tantalum platinum silicide TaPtSi (No. 62), element: Pt | PBEsol, harmonic | Pt RMS thermal displacement per Cartesian direction at 298 K from PBEsol: 0.069 Å